Calculated properties

Task: estimate the HSE06 result for ZrTi<sub>2</sub>O<sub>6</sub> [Pnma, no. 62].
Answer: enthalpy of formation -3.3 eV atom⁻¹

Task: estimate the r2SCAN result for tetragonal CuNbWO6 [No. 113].
Answer: cell volume per atom 12 Å3/atom

Task: estimate the r2SCAN+U+rVV10 result for CaMn2Si4O12 [P-1].
Answer: calculated bandgap energy 2.7 eV

Q: What does r2SCAN give for LiHg<sub>2</sub>GaSe<sub>4</sub> [Pna2<sub>1</sub>, no. 33]?
A: The magnetic moment per atom is 0.0 μB per atom.

Task: estimate the r2SCAN result for Rb<sub>2</sub>UO<sub>4</sub> [I4/mmm, no. 139].
Answer: calculated direct band gap 2.20 eV

Q: What does r2SCAN+rVV10 give for Y4PtTe5 [C2/m]?
A: The cell volume per atom is 33 Å3/atom.

Q: What does r2SCAN+rVV10 give for CsBaTa3Ru8In2Sn5 [Pmm2] (remark: the magnetic order is undecided)?
A: The magnetic moment per atom is 0.0 μB per atom.

Q: What does HSE06 give for NaSi<sub>3</sub>As<sub>3</sub> [P6<sub>3</sub>/m, no. 176]?
A: The calculated direct band gap is 1.61 eV.

Q: What does r2SCAN+rVV10 give for NiCoCrNbO<sub>6</sub> [Pna2<sub>1</sub>, no. 33]?
A: The magnetic moment per atom is 0.0 μB per atom.

Task: estimate the HSE06+D3 result for CuCd<sub>2</sub>GaTe<sub>4</sub> [I-42m, no. 121].
Answer: calculated direct band gap 1.51 eV, bandgap calculated with spin–orbit coupling (SOC) 1.23 eV, calculated density 6.06 g/cm3 and decomposition energy (negative if stable) 22 meV/atom

Q: What does r2SCAN give for Cu2Al2Te3S [C2]?
A: The electronic dielectric permittivity ε<sub>el</sub> (r2SCAN meta-GGA) is 8.09.

Task: estimate the the study of a defect (r2SCAN, against HSE06's band edges, with one trapped carrier's self-interaction removed) result for K on Ba's site in Ba2InSbO6 [Fm-3m].
Answer: defect formation energy at mid-gap under the most favorable growth conditions 0.91 eV

Q: What does r2SCAN give for PtInPb [F-43m, no. 216]?
A: The modulus of rigidity is 28 GPa and the modulus of elasticity is 76 GPa.

Task: estimate the r2SCAN result for Mg2PtO4 [P4122].
Answer: incompressibility 161 GPa

Task: estimate the HSE06 result for K<sub>2</sub>In<sub>2</sub>GeSe<sub>6</sub> [Cc, no. 9].
Answer: calculated direct band gap 2.12 eV and bandgap calculated with spin–orbit coupling (SOC) 2.05 eV

Task: estimate the r2SCAN+rVV10 result for Nd<sub>3</sub>AsTe<sub>3</sub> [I4<sub>1</sub>32, no. 214].
Answer: calculated density 6.18 g/cm3 and decomposition energy (negative if stable) 57 meV/atom